Computed values

Crystal & Space group & System & Theory & Remark & Result \\
\hline
CuSr & I4/mmm, no. 139 & - & PET-OMAD-S (machine-learned potential) & - & V/N 31.5 Å³/atom \\
AuAl8 & I4/mmm & - & GGA-PBEsol & - & density of electronic states g(E) within roughly 0.2 eV on either side of the Fermi level 0.335 states/eV per atom \\
NiSrO$_2$ & P4/mmm, no. 123 & - & r²SCAN & - & density of electronic states g(E) within roughly 0.2 eV on either side of the Fermi level 0.467 states/eV per atom; Fermi velocity averaged over the Fermi surface 2.928 10⁵ m/s; spin polarization near the Fermi level -62.72 %; elastic stiffness constant C$_{11}$ 114.2 GPa; elastic stiffness constant C$_{12}$ 238.8 GPa; elastic stiffness constant C$_{13}$ 58.81 GPa \\
Ti$_2$SnPb$_3$O$_9$ & P4/mmm, no. 123 & at 1.5 GPa & SCAN & doubtful & m$_h$* (harmonic average over directions) 0.498 m0 \\
NbPbF$_6$ & Fm$\bar{3}$m, no. 225 & - & DFT-LDA & - & elastic stiffness constant C$_{11}$ 168.4 GPa; elastic stiffness constant C$_{12}$ 15.36 GPa; elastic stiffness constant C$_{44}$ -3.51 GPa \\
Ga$_6$PAs$_2$Sb$_3$ & P1, no. 1 & - & rMS-RPBEl & - & calculated bandgap energy 0.00 eV \\
orthorhombic VInO$_4$ & - & - & PET-OMat-S (machine-learned potential) & - & G$_H$ 39.51 GPa; aggregate Young's modulus Y (VRH) 101.0 GPa; polycrystalline Poisson's ratio ν (Hill average) 0.278; longitudinal sound speed in the polycrystalline material 5.391 km s⁻¹; transverse acoustic velocity v$_T$ in polycrystalline form 2.988 km s⁻¹; Debye temperature from elastic constants 407.6 K \\
PbZr$_4$C$_2$Se & P$\bar{6}$m2, no. 187 & - & vdW-DF3-opt2 & - & ΔE$_f$ -1.05 eV atom⁻¹ \\
C$_6$H$_{14}$O$_5$ & C2, no. 5 & at 1.5 GPa & r²SCAN+D3(BJ) & - & m$_h$* (harmonic average over directions) 2.110 m0 \\
BiAu$_2$Ba$_4$P & Pmmm, no. 47 & - & PET-OMat-S+D3(BJ) (machine-learned potential) & - & lowest optical phonon frequency at Γ (imaginary shown as negative) 31.36 cm-1 \\
cubic perovskite AlLaO$_3$ & - & -2% biaxial strain in the (001) plane & r²SCAN & - & strain energy per atom 11.97 meV atom⁻¹; average in-plane stress (tensile positive) -8.898 GPa \\
FeErC$_2$ & Amm2, no. 38 & - & HSE & - & density of electronic states g(E) within roughly 0.2 eV on either side of the Fermi level 0.251 states/eV per atom; spin polarization near the Fermi level -30.38 %; largest local magnetic moment (spin contribution) 2.971 Bohr magnetons \\